Simulation summary

Within r²SCAN, Ti2FeCoSi (Cm) is found to have a max. atomic moment of 2.35 Bohr magnetons, a net magnetization of 0.30 T and a modulus of the electron spin polarization P(EF) of 6 %. CuYO3 (No. 167) was studied in r2SCAN+U, where its max. atomic moment equals 0.84 Bohr magnetons, its net magnetization equals 0.00 T and its energetic preference for ferromagnetism over the lowest-lying alternative ordering equals -239.5 meV per magnetic atom. RuMnTiZr3O (No. 216) was studied in r²SCAN, where its max. atomic moment equals 3.01 Bohr magnetons, its net magnetization equals 0.00 T, its modulus of the electron spin polarization P(EF) equals 0.00 % and its energetic preference for ferromagnetism over the lowest-lying alternative ordering equals -24 meV per magnetic atom. Within r2SCAN+U, Mo2AlMnNiLi3O8 (No. 21) is found to have a max. atomic moment of 4.13 Bohr magnetons, a net magnetization of 0.00 T and an energetic preference for ferromagnetism over the lowest-lying alternative ordering of -127 meV per magnetic atom.